| compound | space group | system | theory | remark | A_iso(³¹P) [MHz] | b(³¹P) (A∥ = a + 2b) [MHz] |
|---|---|---|---|---|---|---|
| zinc-blende GaP | F-43m | Sn on P's site, charge 0, spin 1/2, about C1 symmetry, nucleus: P with 4 Ga at 2.34 to 2.37 Å, 3.94 Å from the atom with the most spin | r2SCAN on HSE06 geometries | the isotropic part lacks core polarization | 43.4 | 18.8 |